MgZnTe2 [I-42d]; HSE06+D3; net spin moment: 0.00 Bohr magnetons per atom
ordered W₀.₅Mo₀.₅S₂ [Amm2]; rev-vdW-DF2; net spin moment: 0.00 Bohr magnetons per atom
Ba16CrV7F48 [P-1]; r²SCAN+U (remark: the magnetic order is undecided); net spin moment: 0.01 Bohr magnetons per atom
CsAgF₄ [Cmc2₁]; DFT-r2SCAN; net spin moment: 0.00 Bohr magnetons per atom
Sr₂HgGe₃(PO₄)₆ [C2/m]; r²SCANh; net spin moment: 0.00 Bohr magnetons per atom
Fe₂GeO₅ [Pnma]; DFT-PBEsol; net spin moment: 0.00 Bohr magnetons per atom
Y2ZnSe4 [Pnma]; r²SCAN+rVV10; net spin moment: 0.00 Bohr magnetons per atom
AgIn₅Se₈ [Pmma]; r²SCAN+rVV10; net spin moment: 0.00 Bohr magnetons per atom
KLi₁₁Au₆Sn₆ [P3̄m1]; r²SCAN+rVV10; net spin moment: 0.00 Bohr magnetons per atom
Cd₂Al₂C [R3̄m]; DFT-r2SCAN; net spin moment: 0.00 Bohr magnetons per atom
BaLaHfTaO₄N₂ [Cmc2₁]; r²SCAN+rVV10; net spin moment: 0.00 Bohr magnetons per atom
TaO [Pm3̄m]; DFT-r2SCAN; net spin moment: 0.00 Bohr magnetons per atom
LiInTe [P4/nmm]; r²SCAN+rVV10; net spin moment: 0.00 Bohr magnetons per atom
Ag₄TiSnS₆ [P3]; DFT-r2SCAN; net spin moment: 0.00 Bohr magnetons per atom
SrO2 [I4/mmm]; r²SCAN+U+rVV10; net spin moment: 0.00 Bohr magnetons per atom
Sc₂MnB₆ [Pbam]; DFT-r2SCAN; net spin moment: 0.00 Bohr magnetons per atom
VSb₃O₆(SO₄)₄ [P1]; r²SCAN+rVV10; net spin moment: 0.00 Bohr magnetons per atom
K₇BaPdTa₇O₂₄ [R3m]; r²SCANh; net spin moment: 0.00 Bohr magnetons per atom
La₂Sb₂O₇Cl₂ [C2/m]; DFT-r2SCAN; net spin moment: 0.00 Bohr magnetons per atom
Ti₂GeO₆ [P1̄]; DFT-r2SCAN; net spin moment: 0.00 Bohr magnetons per atom
NiSiP [F4̄3m]; DFT-r2SCAN; net spin moment: 0.00 Bohr magnetons per atom
ordered Rb₀.₀₆₂₅K₀.₁₈₇₅Li₀.₇₅NbO₂ [P3̄m1]; DFT-r2SCAN; net spin moment: 0.00 Bohr magnetons per atom
ZrCu₂P₂ [I4/mmm]; DFT-r2SCAN; net spin moment: 0.00 Bohr magnetons per atom
MgTc₂O₈ [P3̄m1]; DFT-r2SCAN; net spin moment: 0.00 Bohr magnetons per atom